cubic Li2AuIn (space group F-43m, no. 216); r²SCAN; polarization contrast in reflectance at 350 nm: 0 points